When SnPb2SrO [P4/mmm, tetragonal] is calculated with DFT-LDA (remark: doubtful: the cell and its end members may not have kept one structure), the energy of mixing from Sr3SnO and Pb3SnO in the Pm-3m structure is -98.82 meV/atom.